reaction NiCp(NO)* → Ni(Cp)* + NO* on Al/Ni-terminated NiAl(110) precovered with 6.4 CH3 per nm², in-plane cell area 0.94 nm² by r2SCAN+rVV10//rev-vdW-DF2 (remark: the same calculation in rev-vdW-DF2 missed its lab check on clean surfaces' barriers; the saddle has no imaginary mode on a rigid slab) -> E$_{a}$ from the adsorbed reactant 0.82 eV, E$_{TS}$ − E(gas-phase reactant) -1.12 eV, ΔE$_{TS}$ relative to the clean surface (gas-phase reference for both) 0.76 eV
Ge dangling bond backed by two Si and one Ge near the interface of SiO$_{2}$ on relaxed Si$_{0.5}$Ge$_{0.5}$(001), 0.9 Å into the Si0.5Ge0.5 from interface 1, total charge 0, reaction: Ge• + NH3 → Ge-NH2 + H by LC-ωPBE (remark: one path at one site in one model; the bonds that change differ from those named; the released atom ends up bonded, not free; not checked against measurements) -> barrier height for the reverse reaction 0.22 eV
the product complex of the gas-phase ligand exchange BHCl2 + AlH3 → BH2Cl + AlH2Cl, singlet by r2SCAN-D4//ωB97X-D3(BJ) (remark: not checked against measurements) -> 298 K enthalpy referenced to the isolated reactants -221.3 kJ mol⁻¹
free-standing (111)-cut slab of CaF₂-type CeO$_{2}$ (Fm-3m) containing 5 cation planes, 5 HF adsorbed on each surface per 51 Å² cell by LDA on r2SCAN+rVV10 geometries (remark: not checked against measurements) -> E$_{surf}$ (mean of both faces, relative to the crystal and free HF at 0 K) -1.33 J/m^2, relative energy with respect to bulk fluorite (Fm-3m) and gas-phase HF at 0 K -422.1 meV per cation, ΔE$_{ads}$ per HF vs. the bare slab (exothermic if negative) -1.493 eV
diamond-cubic germanium, Hg$_{\mathrm{Ge}}$ defect, at the measured lattice, charge -1, spin 1/2, about Cs symmetry, nucleus: Ge with 4 Ge at 2.45 Å, 3.94 Å from the atom with the most spin, mean of 2 alike by DD-PBE0 on HSE06 geometries (remark: probably depends on the cell's size; sensitive to the k-mesh) -> spin density integrated over the atom's Voronoi cell 0.030 electrons
clean (0001) surface of cobalt, C atom (in C2H5; bonded to 3 H and C, and to Co of the surface) of the adsorbed product of the step ZnEt* → Zn* + Et* (earlier: ZnEt2 dissociates at its bond to Et), adsorbate coverage of 1.19 per nm² by r2SCAN ΔSCF on r2SCAN+rVV10 geometries (remark: not checked against measurements; the product may have lower forms) -> C 1s core-level shift vs. C bonded to 3 H and C in gaseous DEZ (adsorbate-free surface work function added) -0.56 eV, initial-state part of the C 1s shift (relative to C bonded to 3 H and C in gaseous ZnEt2, after adding the adsorbate-free surface's work function) 2.19 eV, final-state (screening) part of the C 1s shift (relative to C bonded to 3 H and C in gaseous ZnEt2, after adding the adsorbate-free surface's work function) -2.75 eV
Si(111) surface with each topmost Si atom bonded to one H atom, etch step (*Si)GeCl3 + HF(g) + H2O(g) → *SiH + GeCl3F(g) + H2O(g) (HF breaking the last Ge-Si back bond, with H2O as the proton's relay), simulation cell of 1.15 nm² by r2SCAN+rVV10 -> Ge-F distance at the transition state (a bond that the reaction forms) 1.85 Å, O-H distance at the transition state (a bond that the reaction forms) 0.99 Å, Si-H distance at the transition state (a bond that the reaction forms) 1.85 Å, scissile F–H bond length in the transition structure 1.66 angstrom, scissile O–H bond length in the transition structure 1.35 angstrom, scissile Ge–Si bond length in the transition structure 2.92 angstrom
bare Rh(111), etch step CCl4(g) → CCl3 (on 2 Rh) + Cl (on 3 Rh), where the CCl3 is held only through its Cl, with no bond from its C to the surface (CCl4 breaking its C-Cl bond), 0.99 nm² cell by rev-vdW-DF2//r2SCAN+rVV10 (remark: not checked against measurements; its electronic state is in doubt; r2SCAN+rVV10's magnetism here may be an artefact) -> ΔE‡ relative to the adsorbed state 0.06 eV, transition state energy with respect to the separated reactants -0.89 eV, overall barrier height, max(E$_{j}$ − E$_{i}$) for state j after state i 0.06 eV
AlN (10$\bar{1}$0) slab with every top Al bonded to one NH$_{2}$ and every top N to one H, plus 8.6 adsorbed HCl per nm², removal of one surface atom as AlCl3(g), surface area of 0.93 nm² per cell by r2SCAN+rVV10 (remark: not checked against measurements; a rebuilt layer, which a real surface needn't reach; an upper bound) -> E$_{rem}$, lowest value among the sites found, any ligands sourced from the surface 3.92 eV
structurally rearranged, initially clean (001) face of monoclinic ZrO$_{2}$ that has adsorbed 2.8 HBr molecules per square nanometer, surface area of 1.07 nm² per cell by r2SCAN+rVV10 (remark: a rebuilt layer, which a real surface needn't reach; from a provisional projection) -> ICOHP_avg,before of retained O–Zr back bonds for surface O that ends up bonded to 1 added H -6.40 eV, mean ICOHP of the intact O–Zr back bonds after modification, for surface O bonded to 1 added H -4.06 eV
wurtzite AlN with substitutional Si (4.17% of cations) and substitutional C (4.17% of anions), fully relaxed, one Al$_{46}$Si$_{2}$C$_{2}$N$_{46}$ SQS, lowest unconstrained polarization switching pathway found for 48 f.u. by r2SCAN+rVV10 -> saddle-point volume per cation site 21.13 Å³, c/a ratio at the transition state 1.613, theoretical energy gap (at the transition state) 4.04 eV
HfF$_{4}$($\bar{1}$11) facet, reaction HfH2* + F* + H2(g) → HfH3* + HF(g) at a top Hf atom (originally bonded to 6 F), surface area of 1.78 nm² per cell by ωB97M-V//r2SCAN+rVV10 (remark: not checked against measurements) -> reaction energy of the ligand uptake step 1.99 eV
Pt(PF$_{3}$)(ads) → Pt(ads) + PF$_{3}$(ads) on Pt(111) by harmonic transition-state theory on r2SCAN+rVV10//rev-vdW-DF2 (remark: the same calculation in rev-vdW-DF2 missed its lab check on barriers) -> log₁₀ of the forward rate constant k$_{f}$ (s⁻¹) at 200 °C 7.7, log₁₀ of the forward rate constant k$_{f}$ (s⁻¹) at 300 °C 8.6, log₁₀ of the forward rate constant k$_{f}$ (s⁻¹) at 400 °C 9.1, log₁₀(k_−1/s⁻¹), reverse step, per site with θ = 1 for each reacting adsorbate, T = 300 °C 9.4
NiCl$_{2}$(10$\bar{1}$4) facet, ligand transfer Cl* + Hdmae → dmae* + HCl (dmae = 2-dimethylaminoethoxide), which hands dmae to a top Ni atom (originally bonded to 5 Cl), surface area of 1.44 nm² per cell by r2SCAN+rVV10 (remark: this method missed its lab check on barriers; a higher saddle may lie on the way; a lower path may exist; the barrier may be largely the molecule's release from another site) -> ΔE‡ relative to the adsorbed state 1.72 eV, transition state energy with respect to the separated reactants 0.13 eV, reverse activation barrier relative to the adsorbed products 0.85 eV
bare Si0.5Ge0.5(100), with buckled dimers (p(2×2)), C atom (in CH3; bonded to 3 H, and to Ge of the surface) of reacted InMe3 (split into CH3In (on Ge and Si), CH3 (on Ge) and CH3 (on Si)), coverage 0.82 per nm² by HSE06 ΔSCF on r2SCAN+rVV10 geometries (remark: not checked against measurements; one random arrangement of the alloy; other products may be lower) -> C 1s XPS chemical shift vs. gas-phase In(CH3)3 (C bonded to 3 H and In) -0.37 eV
gaseous W(PH2)Cl4 by ωB97M-V//ωB97X-D3(BJ) -> GS spin multiplicity 2
encounter complex in the gas-phase protolytic reaction of W(OH)₂Cl₄ with H₂O yielding W(OH)₃Cl₃ and HCl, singlet by ωB97M-V//ωB97X-D3(BJ) (remark: not checked against measurements) -> 298 K enthalpy referenced to the isolated reactants -49.6 kJ mol⁻¹
amorphous Ga2O3, O atom (bonded to 3 Ga; 2.21 Å from the defect) at interstitial H (charge -1; as a hydroxyl; nearest metals Ga at 2.4 Å, Ga at 2.6 Å, Ga at 2.8 Å, Ga at 2.8 Å and Ga at 2.9 Å) by HSE06 on r2SCAN geometries (remark: such values missed their lab check; a learned potential made the glass; metals trap two of the electrons) -> nuclear quadrupole coupling constant C_Q of ¹⁷O 4.88 MHz
wurtzite gallium nitride (space group P6$_{3}$mc, hexagonal), nearest-neighbor Ca$_{\mathrm{Ga}}$–Mg$_{\mathrm{Ga}}$ pair, global-minimum configuration found for each charge state by r2SCAN (remark: not checked against measurements) -> Ω$_{rel}$ for q = -1 with E$_{F}$ at the valence-band maximum 13.6 Å³, relaxation volume in charge state -1 with the Fermi level at the conduction band minimum 7.9 Å³, slope of defect formation energy vs. (001) biaxial tensile strain, charge state -1, Fermi level at VBM -291 meV/%, formation energy strain slope, uniaxial tension ∥ [100], q = -1, E$_{F}$ − E$_{VBM}$ = 0 -98 meV/%
α-cristobalite SiO$_{2}$(101) surface with 4.9 single silanol groups per nm², band of the symmetric Mo-Cl stretch of Cl bonded to Mo (one mode per cell) at the reacting site before the step O-MoCl4* + SiH4 → O-MoHCl3* + SiH3Cl (earlier: MoCl5 binds at O-H and loses Cl as HCl), in-plane cell area of 1.6 nm² by r2SCAN+rVV10 (remark: such values missed their lab check in r2SCAN+rVV10) -> ω$_{harm}$ 401 cm⁻¹, ω$_{harm}$ (D in place of H) 402 cm⁻¹
the reaction HCOOH* → HCO* + OH* on Ru(10-15) precovered with 2.2 tmm per nm², 1.35 nm² cell, tmm: trimethylenemethane by harmonic transition-state theory on RPBE//rev-vdW-DF2 (remark: the layer rearranges into a lower form than its reference; an adsorbed state may be short-lived; the layer has a lower arrangement that the search missed; counts from the reactant's rearranged layer; the search may have missed a lower arrangement of the layer) -> log₁₀ of the forward rate constant k$_{f}$ (s⁻¹) at 200 °C 9.8, log₁₀ of the forward rate constant k$_{f}$ (s⁻¹) at 300 °C 10.4, log₁₀ of the forward rate constant k$_{f}$ (s⁻¹) at 400 °C 10.9
bare Al(111), surface Al atom (bonded to 8 Al, and to N of the adsorbate; level with the adsorbate-free surface's top heavy atom; one of 2 alike) beside the adsorbed product of the step N2H4 → NHNH2* + H* (N2H4 dissociates at a bond to H), coverage 0.91 per nm² by r2SCAN ΔSCF on r2SCAN+rVV10 geometries (remark: its lab check passed, but had no case like this; the product may have lower forms) -> binding energy of the Al 2p3/2 photoemission line (zero at the Fermi level, calibrated using one measured line) 73.00 eV, ΔE$_{B}$(Al 2p3/2) relative to the substrate line 0.35 eV, initial-state part of BE(Al 2p3/2) − BE(substrate Al 2p3/2) 0.32 eV, core-hole screening contribution to the Al 2p3/2 BE shift relative to the substrate signal 0.03 eV
the second transition state in the aqueous cleavage of the Si-H bond of Si(SiH3)3-H (a cluster model of silicon) by F⁻, 1 further explicit water, etchant at 1 mol/L, associative path; at this point: Si-H breaks and H transfer by ωB97M-V/SMD//B3LYP-D4 -> Wiberg bond index (WBI) for the Si-H bond to the departing group 0.05, net atomic charge of the silicon centre from intrinsic atomic orbitals 0.52 e, IAO charge q(H) of the leaving atom -0.14 e
O vacancy with 2 N in place of 2 O beside it near the interface of Al2O3 on cation-terminated In0.5Ga0.5As(001), 0.1 Å into In$_{0.5}$Ga$_{0.5}$As from interface 1 (cation-terminated top (001) face of In$_{0.5}$Ga$_{0.5}$As, in contact with Al$_{2}$O$_{3}$) by HSE06 (remark: one site in one model; one charge is only metastable; this method missed its lab check) -> +2/+1 trap level above the In$_{0.5}$Ga$_{0.5}$As valence band edge -0.58 eV, +2/0 trap level above the In$_{0.5}$Ga$_{0.5}$As valence band edge -0.62 eV, +1/0 trap level above the In$_{0.5}$Ga$_{0.5}$As valence band edge -0.66 eV, 0/-1 trap level above the In$_{0.5}$Ga$_{0.5}$As valence band edge 0.64 eV
gas-phase proton-transfer reaction Hf(CH$_{3}$O)Cl$_{3}$ + CH$_{3}$OH → Hf(CH$_{3}$O)$_{2}$Cl$_{2}$ + HCl by ωB97X-D3(BJ) -> Hf–O internuclear separation for the new bond in the first-listed product 1.89 angstrom, MBO(Hf–O) for the new bond in the first product 1.10, Hirshfeld partial charge on the Hf atom of the first product 0.77 e, length of the new hydrogen–chlorine bond in the second reaction product 1.28 angstrom, H–Cl Mayer bond order in the second product (new bond) 0.99
SiO2 on Si0.75Ge0.25(001) strained to Si, O atom (bonded to 2 Si at 1.60 Å with an angle of 164°; 5.5 Å from the defect's centre; 3.6 Å into the amorphous SiO2 from the interface) at interstitial H (charge +1; 4.8 Å into the amorphous SiO2 from the interface) in a stack by HSE06 ΔSCF (remark: atoms' shifts narrowly missed their lab check; one small model of the interface; the alloy is an ordered stand-in) -> O 1s BE shift vs. the same atom without the defect 0.54 eV
cubic aluminum antimonide, Ti$_{\mathrm{Al}}$ defect by HSE06 (remark: unreliable, as a larger cell changes the relaxation energy greatly; this method missed its lab check on levels) -> relaxation energy for hole capture in charge state -1 0.09 eV
the aqueous cleavage of the Si-N bond of Si(OH)3-NHSiH3 (a cluster model of silicon nitride) by HF, 6 further explicit waters, etchant at 1 mol/L, associative path by r2SCAN-D4/SMD//B3LYP-D4 (remark: this method missed its lab check) -> G(reactant complex) − G(separated reactants) at 25 °C 7.7 kJ mol⁻¹, ΔG of TS1 for Si-F bond formation at 25 °C with respect to the separate reactants 41.2 kJ mol⁻¹, ΔG of the adduct intermediate with respect to the separate reactants at 25 °C -12.6 kJ mol⁻¹, G(TS2) − G(separated reactants) for the Si–N bond-breaking step at 25 °C -9.6 kJ mol⁻¹, ΔG of the product complex vs. separated reactants (25 °C) -39.9 kJ mol⁻¹
Sc(Me-amd)3 adsorbed on Al/Sc-terminated Al3Sc(111) precovered with 15.3 Al per nm², 2.03 nm² cell, Me-amd: N,N'-dimethylacetamidinate by optB88-vdW//rev-vdW-DF2 (remark: the same calculation in rev-vdW-DF2 missed its lab check on clean surfaces; the surface itself rearranges; the layer rearranges into a higher form than its reference, and a lower one may exist) -> adsorption energy E$_{ads}$ (negative = bound) -3.43 eV
amorphous In-Ga oxide (In:Ga = 2:1), In atom (bonded to 6 O at 2.03 to 2.28 Å), defect-free, quenched sample 8 by HSE06 on r2SCAN geometries (remark: such values missed their lab check, which had only other elements; a learned potential made the glass) -> ¹¹⁵In NMR quadrupolar coupling parameter C_Q -252 MHz
zirconium disilicide (space group Cmcm, orthorhombic), free-standing 0.84 nm diameter [001] nanowire, Zr$_{4}$Si$_{8}$ per period, 12 atoms in total by RPBE on rescaled r2SCAN geometries (remark: not checked against measurements) -> E − E$_{bulk}$ per atom at 0 K 0.885 eV atom⁻¹, excess energy per unit nominal surface area at 0 K 1.75 J/m^2
aqueous H$_{2}$O$_{2}$–F⁻ oxidation of the Si–Si bond of SiH$_{2}$(OH)–SiH$_{3}$ as a molecular model of silicon, stepwise oxidation mechanism, with 3 additional explicit waters, etchant as a preformed complex at 1 M by PBE0-D3(BJ)/SMD//B3LYP-D4 (remark: this method missed its lab check; the change with temperature is unreliable) -> log10 k (Eyring, per bond, k in s⁻¹, 80 °C, 1 M preassociated etchant) 3.9